{"compound": "ScPdSb(110) (F4̄3m)/CdCN₂(011̄2) (R3̄m)", "method": "r2SCAN+rVV10", "separation work [J m-2]": 1.24, "closest atomic contact across the interface [Å]": 2.12, "interface dipole barrier [eV]": 0.34}
{"compound": "CaP(101̄0) (P6̄2m)/LaNbO₄(010) (C2/c)", "method": "r2SCAN+rVV10", "separation work [J m-2]": 1.08, "closest atomic contact across the interface [Å]": 2.22, "interface dipole barrier [eV]": -0.57}
{"compound": "Ru(0001) on Sr2TiO4(001) (K2NiF4 structure)", "method": "r2SCAN+rVV10", "remark": "the interface didn't stay intact; this method failed a lab check: a work of adhesion's change between two substrates", "ideal work of separation (W_sep) [J m-2]": 1.00, "interfacial work of adhesion (bounded above by 2γ of the metal) [J m-2]": 1.00, "equilibrium contact angle [°]": 134}
{"compound": "Ru(0001)/W-terminated WC(0001) interface", "method": "r2SCAN+rVV10", "ideal work of separation (W_sep) [J m-2]": 5.85, "interfacial work of adhesion (bounded above by 2γ of the metal) [J m-2]": 5.85, "equilibrium contact angle [°]": 36, "interfacial separation [Å]": 2.26}